- CrLaTeO6 [P-31c]: r²SCAN+U Cr spin moment magnitude (with SOC) 2.43 μ_B
- AuF2 [Immm]: r²SCAN+rVV10 Au spin moment magnitude (with SOC) 0.45 μ_B